Calculated properties

[HSE06-D3(BJ)//r2SCAN+rVV10] clean InP(001)-(2×4) in the mixed-dimer model, neutral Mg atom on In's site, 2.77 nm² cell (remark: r2SCAN+rVV10 missed its lab check): segregation energy from the sixth atomic layer to the top atomic layer, negative if favourable = 0.26 eV, segregation energy from the sixth atomic layer to the second atomic layer (a fourfold site next to one cation) (negative if favourable) = -0.09 eV, segregation energy from the sixth atomic layer to the second atomic layer (a fourfold site next to two cations) (negative if favourable) = 0.03 eV, segregation energy from the sixth atomic layer to the second atomic layer (a threefold site next to one cation) (negative if favourable) = -0.17 eV, E_seg, 6th → 4th layer (negative if favorable) = -0.26 eV
[detailed balance with unit sticking on optB88-vdW//rev-vdW-DF2] AlF(ads) on RhAl(110) with Al/Rh termination (remark: the same calculation in rev-vdW-DF2 missed its lab check on binding energies): desorption rate constant at 200 °C, log10(k/s⁻¹) = -13.4, desorption rate constant at 300 °C, log10(k/s⁻¹) = -8.4, desorption rate constant at 400 °C, log10(k/s⁻¹) = -4.9